crystal; system; theory; remark; result
clean amorphous Al₂O₃ surface; one impact of a neutral 15 eV Ar atom, impinging along the normal 0.1 Å from the top atom (O), path 0.10 Å from O at the top and 1.49 Å from Al sunk 0.5 Å below the top, 0 K substrate, depth positive below the host's top atom, negative above; r2SCAN molecular dynamics; "the total energy wasn't well conserved; one trajectory, not a mean; a learned potential made the glass"; "kinetic energy of the impinging particle at a simulation time of 1.3 fs 15.01 eV; kinetic energy of the impinging particle at a simulation time of 8.9 fs 14.85 eV; kinetic energy of the impinging particle at a simulation time of 16.7 fs 13.08 eV; kinetic energy of the impinging particle at a simulation time of 23.8 fs 7.33 eV; kinetic energy of the impinging particle at a simulation time of 27.8 fs 4.10 eV; kinetic energy of the impinging particle at a simulation time of 56.1 fs 0.32 eV"
monolayer of WS2; one impact of a neutral 5 eV Cl atom, incident along the normal, aimed at a point 0.1 Å from the highest W atom, on a line that passes 1.77 Å from S at the top and 1.80 Å from S at the top, slab at 0 K, depths below the host's highest atom, negative above it; r2SCAN molecular dynamics; one trajectory, not a mean; "kinetic energy of the impinging particle at a simulation time of 1.3 fs 5.34 eV; kinetic energy of the impinging particle at a simulation time of 12.9 fs 5.39 eV; kinetic energy of the impinging particle at a simulation time of 24.7 fs 4.79 eV; kinetic energy of the impinging particle at a simulation time of 41.2 fs 1.61 eV; kinetic energy of the impinging particle at a simulation time of 44.2 fs 1.02 eV; kinetic energy of the impinging particle at a simulation time of 75.7 fs 1.37 eV"
CH₃-functionalized amorphous SiO₂ (4.1 Si-CH₃ per nm²); one impact of a neutral 35 eV Ar atom, incident along the normal, on a line that passes 0.98 Å from H 1.2 Å above the top and 1.54 Å from H 1.4 Å above the top, slab at 0 K, at the moment of the greatest force on the projectile; r2SCAN molecular dynamics; "the total energy wasn't well conserved; one trajectory, not a mean; a learned potential made the glass"; projectile kinetic energy 12.90 eV
β-Si₃N₄(0001) with 6.0 NH₂ and 6.0 NH per nm², after adding 5.3 HCl per nm²; one impact of a neutral 25 eV Ar atom, incident along the normal, on a line that passes 1.56 Å from Cl 2.5 Å above the top and 0.60 Å from H 0.7 Å above the top, slab at 0 K, depths below the host's highest atom, negative above it; r2SCAN molecular dynamics; one trajectory, not a mean; "kinetic energy of the impinging particle at a simulation time of 39 fs 17.95 eV; kinetic energy of the impinging particle at a simulation time of 46 fs 15.89 eV; kinetic energy of the impinging particle at a simulation time of 71 fs 5.43 eV; kinetic energy of the impinging particle at a simulation time of 72.4 fs 4.58 eV; kinetic energy of the impinging particle at a simulation time of 206.8 fs 0.87 eV; kinetic energy of the impinging particle at a simulation time of 329 fs 1.35 eV"
free h-BN monolayer in vacuum; one impact of a neutral 25 eV Ar atom, at normal incidence, trajectory 0.08 Å from an outermost N and 1.38 Å from an outermost B, 0 K substrate, depths referenced to the uppermost host atom, positive downward, negative above it; r2SCAN molecular dynamics; one trajectory, not a mean; "kinetic energy of the impinging particle at a simulation time of 1.2 fs 25.02 eV; kinetic energy of the impinging particle at a simulation time of 7.1 fs 24.74 eV; kinetic energy of the impinging particle at a simulation time of 13 fs 22.30 eV; kinetic energy of the impinging particle at a simulation time of 20.6 fs 10.11 eV; kinetic energy of the impinging particle at a simulation time of 42.1 fs 0.21 eV; kinetic energy of the impinging particle at a simulation time of 82.1 fs 0.80 eV"
initially bare monoclinic HfO2(-111), after adding 10.7 HCl per nm²; one impact of a neutral 25 eV Ar atom, perpendicular impact on a slab at 0 K, lateral offsets of 1.65 Å from Cl lying 1.4 Å below the uppermost host atom and 0.67 Å from H lying 4.0 Å below it, depth negative above that atom; r2SCAN molecular dynamics; "the total energy wasn't well conserved; one trajectory, not a mean"; "kinetic energy of the impinging particle at a simulation time of 1.2 fs 25.01 eV; kinetic energy of the impinging particle at a simulation time of 7.1 fs 24.97 eV; kinetic energy of the impinging particle at a simulation time of 13 fs 24.82 eV; kinetic energy of the impinging particle at a simulation time of 18.9 fs 24.50 eV; kinetic energy of the impinging particle at a simulation time of 24.9 fs 24.29 eV; kinetic energy of the impinging particle at a simulation time of 30.9 fs 24.41 eV"
Si(100)-(2×1), with one F on each dimer atom; one impact of a neutral 25 eV F atom, incident along the normal, on a line that passes 1.31 Å from Si 2.5 Å below the top and 0.63 Å from Si 3.9 Å below the top, slab at 0 K, depths below the host's highest atom, negative above it; r2SCAN molecular dynamics; one trajectory, not a mean; kinetic energy of the impinging particle at a simulation time of 542.8 fs 0.02 eV